compound & system & functional & remark & r(Ir-H) [Å] & Ir-Ir bond length (min) [Å] & maximum Ir–Ir bond length [Å] & iridium–silicon bond distance to the adsorbate [Å] \\
\hline
bare Ir(111) & surface Ir atom (bonded to H and 9 Ir, and to Si of the adsorbate; 0.1 Å above the adsorbate-free surface's top heavy atom; one of 2 alike) beside reacted SiH2Cl2 (split into Cl2Si (on Ir) and 2 × H (on Ir)), coverage 0.98 per nm² & r²SCAN+rVV10 & other products may be lower & 1.69 & 2.70 & 2.81 & 2.29 \\